Calculated properties

SG4 gives a neutral Ti vacancy defect (Vac_Ti) (site 2 of 3) in Ti₆HfSiC₄ [P-6m2, no. 187] (calculated in a cell of 48 atoms) an electronic density of states near the Fermi level (within about 0.4 eV) of 0.461 states/eV per atom.